DFT results

formula; space group; theory; result
Li₂AuSn; F4̄3m, No. 216; r2SCAN meta-GGA; "Au 5d contribution to N(E_F) in states per eV per Au atom 0.097; Sn 5s contribution to N(E_F) in states per eV per Sn atom 0.034; Sn 5p contribution to N(E_F) in states per eV per Sn atom 0.65"
Fe₅Co; P3̄m1, No. 164; r2SCAN meta-GGA; "Fe 3d contribution to N(E_F) in states per eV per Fe atom 0.62; Co 3d contribution to N(E_F) in states per eV per Co atom 0.30"
Zr₅TaFe₄; P4/mmm, No. 123; r2SCAN meta-GGA; "Zr 4d contribution to N(E_F) in states per eV per Zr atom 0.51; Ta 5d contribution to N(E_F) in states per eV per Ta atom 0.97; Fe 3d contribution to N(E_F) in states per eV per Fe atom 0.56"
CaCu3Co4O12; Im-3; r2SCAN+U; "Ca 3d contribution to N(E_F) in states per eV per Ca atom 0.053; Cu 3d contribution to N(E_F) in states per eV per Cu atom 0.062; Co 3d contribution to N(E_F) in states per eV per Co atom 0.57; O 2p contribution to N(E_F) in states per eV per O atom 0.43"
Ca₈Al₂Si; Immm, No. 71; r2SCAN meta-GGA; "Ca 3d contribution to N(E_F) in states per eV per Ca atom 0.32; Al 3p contribution to N(E_F) in states per eV per Al atom 0.11; Si 3p contribution to N(E_F) in states per eV per Si atom 0.087"
V₃Rh₄Pd; Pmma, No. 51; r2SCAN meta-GGA; "V 3d contribution to N(E_F) in states per eV per V atom 0.71; Rh 4d contribution to N(E_F) in states per eV per Rh atom 0.48; Pd 4d contribution to N(E_F) in states per eV per Pd atom 0.39"
Nb13In3; Amm2; r2SCAN meta-GGA; "Nb 4d contribution to N(E_F) in states per eV per Nb atom 0.92; In 5s contribution to N(E_F) in states per eV per In atom 0.062; In 5p contribution to N(E_F) in states per eV per In atom 0.32"
Mo₅Al₂₂; Fdd2, No. 43; r2SCAN meta-GGA; "Mo 4d contribution to N(E_F) in states per eV per Mo atom 0.34; Al 3p contribution to N(E_F) in states per eV per Al atom 0.070"
YHfPt2; P21/m; r2SCAN meta-GGA; "Y 4d contribution to N(E_F) in states per eV per Y atom 0.48; Hf 5d contribution to N(E_F) in states per eV per Hf atom 0.53; Pt 5d contribution to N(E_F) in states per eV per Pt atom 0.13"
Y₂Au₄Al₃; Cmce, No. 64; r2SCAN meta-GGA; "Y 4d contribution to N(E_F) in states per eV per Y atom 0.65; Au 5d contribution to N(E_F) in states per eV per Au atom 0.079; Al 3p contribution to N(E_F) in states per eV per Al atom 0.30"
SmRh₆Ge₄; P6̄m2, No. 187; r2SCAN meta-GGA; "Sm 5d contribution to N(E_F) in states per eV per Sm atom 0.33; Rh 4d contribution to N(E_F) in states per eV per Rh atom 0.43; Ge 4s contribution to N(E_F) in states per eV per Ge atom 0.046; Ge 4p contribution to N(E_F) in states per eV per Ge atom 0.14"
Na3MnZr2Se6; C2/m; r2SCAN meta-GGA; "Mn 3d contribution to N(E_F) in states per eV per Mn atom 0.19; Zr 4d contribution to N(E_F) in states per eV per Zr atom 1.34; Se 4p contribution to N(E_F) in states per eV per Se atom 0.072"